PET-MAD-S 1.6 (machine-learned potential) predicts that the (100) surface of CaZnGa3 (I4mm) (4.1 Å film) has a surface energy σ of 0.92 J m⁻².